InLiO [#123], +4.5% biaxial strain in the (110) plane by PBEsol -> volume 13.8 Å³/atom